At the r2SCAN+rVV10 level, a gain peak (mostly the O-H stretch of hydrogen-bonded OH bonded to Ga and In; the lower in wavenumber of 2 such) in the infrared difference spectrum (after less before, reacting groups only, field normal to the surface, 20 cm-1 line width) of the step O-H* + O-WF5* → (O)2WF4* + HF (earlier: WF6 binds at O-H and loses F as HF) on amorphous InGaZnO4 with a surface OH density of 6.9 nm⁻² (simulation cell of 1.2 nm²) (remark: not checked against measurements; one small patch, and a learned potential made the glass; the product may have lower forms) shows an infrared intensity gained (per cell, as that of one line of the same height) of 18 km/mol.
At the r2SCAN+rVV10 level, a gain peak (mostly the umbrella of CH3 bonded to C) in the infrared difference spectrum (after less before, reacting groups only, field normal to the surface, 20 cm-1 line width) of the step O-H* + Hf(OiPr)4 → O-Hf(OiPr)3* + iPrOH on (101)-oriented alpha-cristobalite SiO2 with 4.9 Q3 Si-OH surface sites per nm² (simulation cell of 1.6 nm²) (remark: not checked against measurements; the product may have lower forms) shows an infrared intensity gained (per cell, as that of one line of the same height) of 13 km/mol.
At the r2SCAN+rVV10 level, a gain peak (mostly the symmetric C-H stretch of CH3 bonded to N) in the infrared difference spectrum (after less before, reacting groups only, field normal to the surface, 20 cm-1 line width) of the step Ta(NMe2)5 → Ta(NMe2)4* + NMe2* on adsorbate-free Ru(0001) (simulation cell of 1.0 nm²) (remark: not checked against measurements; the product may have lower forms) shows an infrared intensity gained (per cell, as that of one line of the same height) of 170 km/mol.
According to r2SCAN+rVV10, a gain peak (mostly the antisymmetric C-H stretch of CH3 bonded to Pt; the lower in wavenumber of 2 such) in the infrared difference spectrum (after less before, reacting groups only, field normal to the surface, 20 cm-1 line width) of the step Pt(MeCp)Me3 → C9H15Pt* + H* (Pt(MeCp)Me3 dissociates at a C-H bond of the ring's methyl) on Ir(111) with a (2×2) O adlayer at quarter-monolayer coverage in fcc hollows (simulation cell of 1.0 nm²) (remark: not checked against measurements; the product may have lower forms) has an infrared intensity gained (per cell, as that of one line of the same height) of 18 km/mol.
According to r2SCAN+rVV10, a gain peak (mostly the symmetric C-H stretch of CH3 bonded to N) in the infrared difference spectrum (after less before, reacting groups only, field normal to the surface, 20 cm-1 line width) of the step N-H* + Hf(NEtMe)4 → N-Hf(NEtMe)3* + HNEtMe on silicon (100)-(2×1) surface with one NH2 group and one hydrogen atom per dimer and the groups lined up on one side of the row (simulation cell of 1.2 nm²) (remark: not checked against measurements; the product may have lower forms) has an infrared intensity gained (per cell, as that of one line of the same height) of 95 km/mol.
At the r2SCAN+rVV10 level, a gain peak (mostly the antisymmetric deformation of CH3 bonded to three Mo) in the infrared difference spectrum (after less before, reacting groups only, field normal to the surface, 20 cm-1 line width) of the step OMe* → O* + CH3* (earlier: OMe is adsorbed alone) on adsorbate-free Mo(110) (simulation cell of 1.1 nm²) (remark: not checked against measurements; the product may have lower forms) shows an infrared intensity gained (per cell, as that of one line of the same height) of 5.7 km/mol.